Calculated properties

formula & symmetry & case & measured & functional & remark & defect formation energy [eV] \\
\hline
GaAlSb$_{2}$ (gallium aluminum antimonide) & C2/m & neutral antisite Ga on the Sb sublattice (GaSb), 32-atom cell, from the pure elements & - & MACE-MPA-0 (machine-learned potential) & - & 0.04 \\
GeBi$_{2}$Te$_{4}$ & R3m & neutral missing Bi atom (VBi) (site 1 of 2), 28-atom cell, from the pure elements & - & rVV10 & - & 1.79 \\
WSiC$_{2}$ & P6$_{3}$mc & neutral H interstitial ($\mathrm{H_{i}}$), 32-atom cell, from the pure elements & - & GGA-PBE & - & -0.12 \\
La$_{2}$Y$_{2}$Lu$_{2}$O$_{9}$ (lanthanum yttrium lutetium oxide) & P3m1 & neutral Cu interstitial ($\mathrm{Cu_{i}}$), 45-atom cell, from the pure elements & - & MACE-MPA-0 (machine-learned potential) & - & 2.67 \\
BaPbHf$_{2}$O$_{6}$ (barium lead hafnium oxide) & Pmm2 & neutral missing Hf atom (VHf), 30-atom cell, from the pure elements & - & GGA-PBE & - & 14.68 \\
VTaNbC$_{3}$ (vanadium tantalum niobium carbide) & P3m1 & neutral missing vanadium atom ($\mathrm{Va_{V}}$), 24-atom cell, from the pure elements & - & WC & doubtful: it includes the strain energy of another functional's geometry & 4.88 \\
SiSn & P3m1 & neutral missing Si atom (VSi) (site 2 of 3), 24-atom cell, Si-rich & - & GGA-PBE & doubtful: it includes the strain energy of another functional's geometry & 1.01 \\
defect chalcopyrite CdGa2Te4 & I-4 & neutral Cd vacancy, 35-atom cell, from the pure elements & - & RPBE & doubtful: it includes the strain energy of another functional's geometry & 1.67 \\
Cs$_{2}$MnTe$_{2}$ (cesium manganese telluride) & C2/c & neutral H interstitial ($\mathrm{H_{i}}$), 30-atom cell, from the pure elements & - & r²SCAN & - & 1.06 \\
Ge$_{4}$STe$_{3}$ & Pm & neutral antisite Te on the Ge sublattice (TeGe) (site 4 of 4), 32-atom cell, from the pure elements & - & LDA & doubtful: it includes the strain energy of another functional's geometry & 0.92 \\
α-titanium & P6$_{3}$/mmc & neutral C interstitial ($\mathrm{C_{i}}$), 36-atom cell, from the pure elements & - & LDA & doubtful: it includes the strain energy of another functional's geometry & -2.04 \\
WMo$_{3}$S$_{6}$Se$_{2}$ & P3m1 & neutral O interstitial ($\mathrm{O_{i}}$), 36-atom cell, from the pure elements & - & SCAN & doubtful: it includes the strain energy of another functional's geometry & -0.15 \\
Zr$_{3}$TiN$_{4}$ (zirconium titanium nitride) & Pm$\bar{3}$m & neutral antisite Zr on the Ti sublattice (ZrTi), 32-atom cell, from the pure elements & - & PET-OMAD-S (machine-learned potential) & - & -0.42 \\
InGaAsSb & Pmm2 & neutral antisite Sb on the In sublattice (SbIn), 32-atom cell, from the pure elements & - & PET-OMat-S+D3(BJ) (machine-learned potential) & - & 1.35 \\
ZrTa2Si6 & C222 & neutral Si vacancy (10-fold site), 36-atom cell, from the pure elements & - & SCAN & doubtful: it includes the strain energy of another functional's geometry & 2.65 \\
CrPb$_{2}$O$_{5}$ (chromium lead oxide) & C2/m & neutral missing O atom (VO) (site 3 of 4), 32-atom cell, from the pure elements & - & r²SCAN & - & 3.05 \\
FeB-type TiSi & Pnma & neutral Si vacancy, 32-atom cell, Si-rich & - & r²SCAN & - & 2.83 \\
In3NAs2 & P3m1 & neutral N-on-As antisite (site 2 of 2), 24-atom cell, from the pure elements & - & MACE-MPA-0 (machine-learned potential) & - & 0.95 \\
CdZn$_{3}$O$_{4}$ (cadmium zinc oxide) & P3m1 & neutral antisite Cd on the Zn sublattice (CdZn) (site 2 of 3), 32-atom cell, from the pure elements & - & GGA-PBE & doubtful: it includes the strain energy of another functional's geometry & 1.37 \\
Ga$_{7}$As$_{3}$Sb$_{4}$ & P1 & neutral missing Ga atom (VGa) (site 4 of 7), 28-atom cell, from the pure elements & - & PET-MAD-S 1.6+D3(BJ) (machine-learned potential) & - & 2.43 \\
Nb2GaC MAX phase & P63/mmc & neutral Ga-on-Nb antisite, 32-atom cell, from the pure elements & - & r²SCAN & - & 3.20 \\
Ni$_{2}$PAs & P3m1 & neutral missing P atom (VP), 36-atom cell, from the pure elements & - & MACE-MPA-0 (machine-learned potential) & - & 0.85 \\
Fe3AlH & Pm-3m & neutral H vacancy, 40-atom cell, from the pure elements & - & MACE-MPA-0 (machine-learned potential) & - & 0.24 \\
elemental iron & Fm$\bar{3}$m & neutral monovacancy (VFe), 27-atom cell, from the pure elements & Fe (α, Im-3m): vacancy formation energy = 1.6 eV (paramagnetic) & GGA-PBEsol & doubtful & 2.32 \\